α-cristobalite SiO2(101) surface with 4.9 single silanol groups per nm², surface O atom (bonded to H and Si, and to Hf of the adsorbate; donating an H bond to O; 0.1 Å below the adsorbate-free surface's top heavy atom) beside the adsorbed product of the step O-H* + HfI4 → O-HfI3* + HI, coverage 0.61 per nm² / r²SCAN+rVV10 (remark: the product may have lower forms) / bond length O-H 0.98 Å / bond length O-Si 1.68 Å / bond length O-Hf (to the adsorbate) 2.35 Å / hydrogen-bond length from H to its acceptor (donated to O) 2.09 Å
am-Al2O3 with a surface OH concentration of 7.2 per nm², surface O atom (bonded to H, and to Si of the adsorbate; donating an H bond to O; 0.1 Å below the adsorbate-free surface's top heavy atom) beside reacted SiBr4 (split into Br3HOSi (with OH from the slab, with no bond to the surface) and Br (on Al)), coverage 0.90 per nm² / r²SCAN+rVV10 (remark: one small patch, and a learned potential made the glass; the surface is metastable, as it has a lower form; other products may be lower) / bond length O-H 1.00 Å / bond length O-Si (to the adsorbate) 1.59 Å / hydrogen-bond length from H to its acceptor (donated to O) 1.65 Å